We ran PBEsol on Pb2FeWO6 (Fm-3m) (on the lattice of Ba2FeWO6) and found that its electronic DOS in a window of about ±0.2 eV centered on the Fermi energy is 0.249 states/eV per atom, its spin polarization near EF is -99.98 % and its largest atomic spin magnetic moment is 3.626 Bohr magnetons. We ran r²SCAN on ScHfP2 (R-3m) and found that its basal-plane resistivity due to electron-phonon scattering at 300 K is 16.86 μΩ cm, its phonon contribution to the c-axis resistivity at 300 K is 17.88 μΩ cm, its λ is 0.382 and its conduction-electron mean free path at 300 K is 7.757 nm. We ran B1WC on Ca₂CdSeO₆ (R3̄) and found that its calculated band-gap energy is 3.14 eV. We ran HISS on Zn₃In₃As₂PTe₃ (Cm) and found that its average volume per atom is 27.7 Å3/atom. We ran DSH on ZnN₆ (C2) ((001) in-plane biaxial strain of -1.6%) and found that its calculated direct gap Eg,dir is 6.699 eV. When Ti₂Ir₃Ga (P4/mmm) is calculated with PBEsol, the average volume per atom is 14.4 Å3/atom. When ZrW₂N₃ (R32) (in the TiW₂N₃ lattice) is calculated with HSE03+SOC, the calculated band-gap energy is 0.00 eV. We ran RPA@r2SCAN on WMoSi4 (P4/mmm) and found that its formation energy is -0.36 eV/atom. We ran r²SCAN on Ba₂Zn₃S₅ (Cmmm) and found that its ρ is 4.143 g/cm³, its mean NN distance is 2.531 Å, its lattice constant a is 4.977 Å, its unit-cell parameter b is 24.01 Å, its c-axis length is 4.232 Å and its ⟨dNN⟩ (Zn site, 4-fold coordination) is 2.426 Å. We ran LDA on B₃N₂P (I4̄m2) ((110) in-plane biaxial strain of +0.75%) and found that its calculated band-gap energy is 1.15 eV. We ran PET-MAD-S 1.6 (machine-learned potential) on B₃P₂Sb (P4̄m2) and found that its minimum optical phonon frequency ω_min at the Γ point (imaginary modes negative) is 106.2 cm⁻¹. When SrHfNiAs₂ (I4̄m2) is calculated with r²SCAN, the ρ is 7.275 g/cm³, the mean NN distance is 2.723 Å, the lattice constant a is 4.016 Å, the c-axis length is 13.43 Å and the ⟨dNN⟩ (Hf site, 4-fold coordination) is 2.569 Å.